formula	system	method	remark	result
HfO2 (polar orthorhombic Pca2₁) doped with Al on 12.5% of the cation sublattice and charge-balanced by vacancies on 3.12% of O sites	(001) film, biaxial strain ε = 0%, one Hf28Al4O62 quasirandom cell, lowest-lying unconstrained +P to −P path found, 32 f.u.	HSE06 on r²SCAN+rVV10 geometries	a more distorted form of the stress-free polar phase is lower	calculated band gap (at the transition state) 5.78 eV
HfO2 (polar orthorhombic Pca2₁) doped with Eu on 12.5% of the cation sublattice and charge-balanced by vacancies on 3.12% of O sites	σ = 0, Hf28Eu4O62 SQS (one configuration), homogeneous P reversal through Pbcm, O anions traversing the metal planes	HSE06 on r²SCAN+rVV10 geometries	4f levels left out	calculated band gap (at the transition state) 4.83 eV
tetragonal Hf0.5Zr0.5O2:Mg,W (P42/nmc, 6.25% Mg and 6.25% W relative to all cations)	fully relaxed, single Hf14Zr14Mg2W2O64 SQS	hybrid DFT (HSE06)	not checked against measurements; the tetragonal cell is distorted, and is tetragonal only on average	calculated band gap (counting any defect levels) 4.59 eV
bilayer van der Waals heterostructure of MgCl2 on ZrS2 with parallel AbC AbC stacking	registry given bottom first, anions in caps, strained to a shared lattice constant a	HSE06 on r²SCAN+rVV10 geometries	not checked against measurements	calculated band gap 1.94 eV
monoclinic HfO2 (P21/c) alloyed with Ga and P at 9.38% and 9.38% of the metal sites, respectively	fully relaxed, single Hf26Ga3P3O64 SQS	HSE06 on r²SCAN+rVV10 geometries	not checked against measurements	calculated band gap (counting any defect levels) 5.51 eV
non-polar orthorhombic (Pbcn) Hf0.5Zr0.5O2 with N on 3.12% of the anion sites and F on 3.12% of the anion sites	fully relaxed, single Hf16Zr16O60N2F2 SQS	HSE06 on r²SCAN+rVV10 geometries	not checked against measurements	calculated band gap (counting any defect levels) 5.42 eV
layered hexagonal phase of AlN with an yttrium cation fraction of 8.33%, constrained to stay flat	on a wurtzite-phase (0001) template at +2% epitaxial strain, single quasirandom Al44Y4N48 supercell	HSE06 on r²SCAN+rVV10 geometries	this method missed its lab check	calculated band gap (counting any defect levels) 3.85 eV
Ce-substituted rutile TiO2 (1 Ce_Ti per 16-f.u. cell)	σij = 0, space group Cm	DD-PBE0 on r²SCAN+rVV10 geometries	not checked against measurements; the rutile cell can't hold a distortion that may lower it	calculated band gap 3.11 eV
wz-Al0.75Sc0.25N:Ca,Zr with 8.33% Ca and 8.33% Zr as percentages of all cation sites	cell relaxed to zero stress, single Al28Sc12Zr4Ca4N48 SQS, all units switched together via the layered hexagonal phase	HSE06 on r²SCAN+rVV10 geometries	-	calculated band gap (at the transition state) 2.46 eV
bilayer of GaSe-type Ga2SSe (S-Ga-Ga-Se from the bottom) on SnS2 in AbC AccA stacking	registry given bottom first, anions in caps, strained to a shared lattice constant a	optB86b-vdW	not checked against measurements	calculated band gap 0.89 eV
ZrO2 (polar orthorhombic Pca2₁) doped with Ca on 6.25% of the cation sublattice and charge-balanced by vacancies on 3.12% of O sites	(001) film, biaxial strain ε = 0%, one Zr30Ca2O62 quasirandom cell, lowest-lying unconstrained +P to −P path found, 32 f.u.	HSE06 on r²SCAN+rVV10 geometries	the polar phase is strongly distorted	calculated band gap (at the transition state) 4.88 eV
Mg-doped m-Hf0.5Zr0.5O2 (space group P21/c), 3.12 cat.% Mg, with 1.56% compensating and 1.56% uncompensated vacancies on the O sites	fully relaxed, single Zr16Hf15MgO62 SQS	HSE06 on r²SCAN+rVV10 geometries	not checked against measurements	calculated band gap (counting any defect levels) 2.60 eV
4-layer GaS with AbbA CaaC AccA CaaC stacking	anion positions in capital letters, lowest atomic plane first	HSE06 on r²SCAN+rVV10 geometries	not checked against measurements	calculated band gap 2.54 eV
rutile TiO2 with 1 In for Ti and 1 V for Ti in 16 formula units	lowest arrangement found, stress-free, space group Cm	DD-PBE0 on r²SCAN+rVV10 geometries	not checked against measurements	calculated band gap 2.79 eV
Ce-doped antipolar orthorhombic Pbca ZrO2 with 12.5% of the cation sites occupied by Ce	εxx = εyy = 0% referred to the polar phase's (001) plane, this phase's own lowest-energy orientation, one SQS realization, Zr28Ce4O64	HSE06 on r²SCAN+rVV10 geometries	not checked against measurements	calculated band gap (counting any defect levels) 3.99 eV
Hf0.5Zr0.5O2:Sc,H (P21/c monoclinic) with 6.25% cation-site Sc and 3.12% anion-site H	fully relaxed, single Hf15Zr15Sc2O62H2 SQS	hybrid DFT (HSE06)	not checked against measurements	calculated band gap (counting any defect levels) 5.53 eV
Li-substituted Pbca Hf0.5Zr0.5O2 (antipolar orthorhombic), Li/(all cations) = 6.25%, compensating O vacancy site fraction = 4.69%	fully relaxed, single Hf15Zr15Li2O61 SQS	HSE06 on r²SCAN+rVV10 geometries	not checked against measurements	calculated band gap (counting any defect levels) 5.38 eV
monoclinic HfO2 (P21/c) alloyed with Si and Ce at 6.25% and 6.25% of the metal sites, respectively	fully relaxed, single Hf28Si2Ce2O64 SQS	DFT (r2SCAN)	not checked against measurements	calculated band gap (counting any defect levels) 2.34 eV
Hf0.5Zr0.5O2 (polar orthorhombic Pca2₁) doped with Mg on 6.25% of the cation sublattice and charge-balanced by vacancies on 3.12% of O sites	εxx = εyy = 0% referred to the polar phase's (001) plane, this phase's own lowest-energy orientation, one SQS realization, Hf15Zr15Mg2O62	DFT (r2SCAN)	not checked against measurements	calculated band gap (counting any defect levels) 4.30 eV
perovskite BaTiO3 with 4 Y for Ba and 4 Al for Ti in 8 formula units	one quasi-random cell, stress-free, space group P1	HSE06 on r²SCAN+rVV10 geometries	not checked against measurements	calculated band gap 4.02 eV
zinc blende Zn0.67Mg0.33O doped with 16.7% Ca on the cation sites	fully relaxed, single Zn24Mg16Ca8O48 SQS	r²SCAN+rVV10	the same calculation in HSE06 missed its lab check	calculated band gap (counting any defect levels) 2.28 eV
wz-GaN:Li,Ta with 8.33% Li and 8.33% Ta as percentages of all cation sites	fully relaxed, single Ga40Li4Ta4N48 SQS	HSE06 on r²SCAN+rVV10 geometries	this method missed its lab check	calculated band gap (counting any defect levels) 2.13 eV
wurtzite AlN with Mg on 25% of the cation sites and W on 8.33% of the cation sites	stress-free, one quasi-random Al32Mg12W4N48 cell, lowest unconstrained path found for polarization reversal in 48 formula units	HSE06 on r²SCAN+rVV10 geometries	-	calculated band gap (at the transition state) 1.07 eV
periodic stack of TiO2 and HfO2 (101) layers sharing one rutile lattice	3/1 cation-plane stacking, zero stress, P21/c symmetry	DD-PBE0 on r²SCAN+rVV10 geometries	not checked against measurements; the rutile cell can't hold a distortion that may lower it	calculated band gap 3.34 eV